Calculated properties

La3SbO3 (C2/m), Sb vacancy, in the growth that favours it most by r2SCAN with HSE06 band edges -> midgap formation energy 0.76 eV